First-principles data

r2SCAN+rVV10 gives P substituting for N (site 4 of 6) in ScGa2Al3N6 (P3m1) (1 in 18) a substitution energy of 3.03 eV.
GGA-PBEsol gives the (11-20) surface of CaLa2ZrO6 (R-3) (8.9 Å film) an ionization energy of 5.32 eV.
r²SCAN predicts that Cs₂Rh₂NiS₄(110) surface (Fmmm, #69) (slab thickness = 7.6 Å) has a magnetic moment of 0.07 μB per atom.
LDA predicts that Ba₃Y₂O₆ (I4/mmm, #139) (remark: doubtful: it includes the strain energy of another functional's geometry) has a formation energy of -3.42 eV per atom.
SCAN+rVV10 predicts that Sn₂HgBi₂(100) surface (P1̄, #2) (slab thickness = 4.4 Å) (remark: doubtful: it includes the strain energy of another functional's geometry) has a surface energy of 0.48 J/m².
HSE06+D3(BJ) predicts that a Ti atom occupying a Bi lattice site in Bi₂Ge₃O₉ (P6₃/m, #176) (substitution level 1/4) (remark: doubtful) has a calculated widest gap near the Fermi level of 2.863 eV.
LDA gives the (11-20) surface of Li4ZnN2 (R-3m) (9.0 Å film) an ionization energy of 4.20 eV.
r²SCAN gives Sn₄S₅ (I4/m, #87) a lattice constant a of 8.886 Å and a lattice constant c of 5.581 Å.
As measured, Zn2SiO4 (willemite, R-3) has a band gap of 5.4 eV. TASK predicts that Zn₂SiO₄ (I4̄2d, #122) has a calculated band gap of 4.56 eV.
mBEEF gives Ta₃Pd(100) surface (Cmmm, #65) (slab thickness = 5.2 Å) (remark: doubtful: it includes the strain energy of another functional's geometry) a surface energy of 2.52 J/m².
HSE gives Ni₉Ga₃BC₂ (P3̄m1, #164) a density of states within about 0.4 eV of the Fermi level of 0.328 states/eV per atom.
HSE predicts that a Sn atom occupying a Ga lattice site in La₅Ru₃Ga₂ (I2₁3, #199) (substitution level 1/8) has a substitution energy of -0.18 eV.
HSE predicts that a Ti atom occupying a Nb lattice site in ZrNb₃O₆ (R3̄, #148) (substitution level 1/12) has a lattice constant a of 8.153 Å, a lattice constant c of 14.41 Å, a mean distance from the doped site to its 5 nearest neighbours of 2.071 Å and a change in volume per atom of -0.675 %.
HSE predicts that a Cd atom occupying a Cu lattice site in 2H-YCuO₂ (substitution level 1/8) (remark: doubtful: it includes the strain energy of another functional's geometry) has a substitution energy of 1.80 eV.
PBEsol+D3(BJ) gives the (100) surface of Zn2AlNO2 (Cmc21) (4.7 Å film) a calculated smallest direct gap of 2.051 eV.
HSE predicts that a neutral Cu interstitial in In3GaAl2P6 (Cm) (36-atom cell) has a calculated widest gap near the Fermi level of 1.641 eV and a calculated gap between filled and empty levels of 0.000 eV.
HSE predicts that ordered In₀.₂Ga₀.₄Al₀.₄N(110) surface (I4mm, #107) (slab thickness = 8.6 Å) has a calculated band gap of 1.91 eV.
MACE-MPA-0 (machine-learned potential) predicts that a neutral O vacancy (site 6 of 6) in Mg3InAlO6 (R3m) (33-atom cell, from the pure elements) has a formation energy of 5.48 eV.
HISS gives the (010) surface of Sr2ZnGeN (P21/m) (7.5 Å film) (remark: doubtful: it includes the strain energy of another functional's geometry) a surface energy of 0.94 J/m².
HSE gives a free-standing 2D crystal of LiH₂N an ionization energy of 5.26 eV.
GGA-PBEsol predicts that In4AlP2As3 (P1) has a calculated widest gap near the Fermi level of 0.324 eV and a calculated gap between filled and empty levels of 0.324 eV.
GGA-PBEsol gives an In atom occupying a Fe lattice site in LiLa₂FeO₆ (R3̄, #148) (substitution level 1/4) (remark: not the ground state) a calculated widest gap near the Fermi level of 0.601 eV and a calculated gap between filled and empty levels of 0.000 eV.
HSE gives La₂YMn₄Sn₄ (Immm, #71) (remark: not the ground state; doubtful: it includes the strain energy of another functional's geometry) an energy of mixing from La3Mn4Sn4 and Y3Mn4Sn4 in the Immm structure of 16.87 meV/atom.
Measurements on WO3 (phase not stated) find a band gap of 2.8 eV (indirect, approximate). HSE gives WO3 (P63/mcm) a calculated widest gap near the Fermi level of 2.377 eV and a calculated gap between filled and empty levels of 2.377 eV.